Simulation summary

The point defect Te_Cl (site 3 of 3) in Na4AgCl5 in C2/m (1 out of 15) was studied in LDA, where its net spin magnetization integrated over the cell equals 1 μ_B and its maximum local spin moment equals 0.196 μ_B.
Within PBEsol, the point defect v_C^0 (next to 3 Si and 1 Ti) in TiSiC2 in P3m1 (-1.5% biaxial strain in the (0001) plane of the ordered structure, 32-atom supercell) (remark: doubtful: the moment doesn't fit the electron count, so bands are partly filled on this k-mesh) is found to have a net spin magnetization integrated over the cell of 0.622 μ_B and a maximum local spin moment of 0.109 μ_B.
Within LDA, the point defect v_As^0 (site 2 of 5) in In6PAs5 in P1 (24-atom supercell) (remark: doubtful: the moment doesn't fit the electron count, so bands are partly filled on this k-mesh) is found to have a net spin magnetization integrated over the cell of 0.552 μ_B and a maximum local spin moment of 0.121 μ_B.
The point defect Bi_Sn in ZnSnO3 in R32 (1 out of 8) was studied in PBEsol (remark: doubtful), where its net spin magnetization integrated over the cell equals 0.925 μ_B.